First-principles data

| crystal | space group | case | functional | remark | result |
|---|---|---|---|---|---|
| HfBa₂S₄ | I4/mmm | -0.75% biaxial strain in the (001) plane | PBEsol | doubtful | average ε∞ 7.439; static refractive index n(0) averaged over directions 2.727 |
| Mg₃Ba₃SbAs₂H₃ | R3 | - | PBEsol | - | average ε∞ 8.943; static refractive index n(0) averaged over directions 2.990; birefringence (ne − no) -0.123 |
| RbLi₂PSe₃S | Cm | - | PBEsol | - | average ε∞ 4.867; static refractive index n(0) averaged over directions 2.206 |
| AlInZn₃Se₆ | R3 | - | r2SCAN | - | average ε∞ 6.188; static refractive index n(0) averaged over directions 2.487 |
| In2AlAs2P | Cm | - | PBEsol | doubtful | average ε∞ 11.83; average lattice thermal conductivity at 300 K 17.02 W/m-K; average κL at 300 K (isotopically pure) 17.05 W/m-K; static refractive index n(0) averaged over directions 3.439 |
| Cd₂SrRb₂S₄ | C2/m | - | r2SCAN | - | average ε∞ 4.063; static refractive index n(0) averaged over directions 2.016 |
| CaAl2B2O7 | R32 | at 2 GPa | LDA | - | average ε∞ 2.535; static refractive index n(0) averaged over directions 1.592; birefringence (ne − no) -0.077 |
| BaSrCdAs2 | Cmc21 | - | PBEsol | doubtful | average ε∞ 11.05; static refractive index n(0) averaged over directions 3.324 |
| ZnAuCsTe₂ | Cmme | - | r2SCAN+D3(BJ)-ATM | - | average ε∞ 6.016; static refractive index n(0) averaged over directions 2.453 |
| CsAgSi2 | P42/mmc | - | PBEsol | doubtful | average ε∞ 6.240; static refractive index n(0) averaged over directions 2.498 |
| GaInZn₄O₇ | P6₃/mmc | -2.4% biaxial strain in the (11-20) plane | r2SCAN+D3(BJ) | - | average ε∞ 4.114; static refractive index n(0) averaged over directions 2.028 |
| ordered Sr₃As₁.₅P₀.₅ | Cm | - | PBEsol | doubtful | average ε∞ 8.669; static refractive index n(0) averaged over directions 2.944 |
| PbSi₅C₆ | Pmm2 | - | PBEsol | doubtful | average ε∞ 8.337; average lattice thermal conductivity at 300 K 115.1 W/m-K; average κL at 300 K (isotopically pure) 124.1 W/m-K; static refractive index n(0) averaged over directions 2.887 |
| AgLi₃Ba₄Sb₄ | Imm2 | - | PBEsol | doubtful | average ε∞ 11.48; static refractive index n(0) averaged over directions 3.388 |
| BeKAs | P6̄m2 | - | HLE16 | - | average ε∞ 5.547; static refractive index n(0) averaged over directions 2.355 |
| Cs₆H₄IBr | C2/m | - | HLE16 | - | average ε∞ 2.368; static refractive index n(0) averaged over directions 1.539 |
| Sr₄P₂ClBr | P2/m | - | LDA | - | average ε∞ 5.678; static refractive index n(0) averaged over directions 2.383 |
| PbPdTi | F4̄3m | - | LDA | doubtful | average ε∞ 25.72; static refractive index n(0) averaged over directions 5.072 |
| In₂Bi₂SrO₇ | R32 | - | AM05 | - | average ε∞ 3.888; static refractive index n(0) averaged over directions 1.972; birefringence (ne − no) -0.169 |
| YNa₂SbTe₄ | P2/m | - | PBEsol | doubtful | average ε∞ 11.02; static refractive index n(0) averaged over directions 3.319 |
| HfGa₂MgO₆ | R3 | - | PBEsol | - | average ε∞ 4.314; static refractive index n(0) averaged over directions 2.077; birefringence (ne − no) -0.050 |
| SrLi₂Br₄ | C2/m | - | r2SCAN | - | average ε∞ 2.706; static refractive index n(0) averaged over directions 1.645 |
| SnCd₂SiP₄ | I4̄ | - | PBEsol | doubtful | average ε∞ 11.81; average lattice thermal conductivity at 300 K 11.68 W/m-K; 300 K lattice thermal conductivity (LTC) transverse to the c axis 12.13 W/m-K; phonon thermal conductivity along the c-axis at 300 K 10.78 W/m-K; average κL at 300 K (isotopically pure) 12.11 W/m-K; static refractive index n(0) averaged over directions 3.437 |
| AlInBeSe₄ | I4̄ | - | r2SCAN | - | average ε∞ 6.063; static refractive index n(0) averaged over directions 2.462; birefringence (ne − no) -0.033 |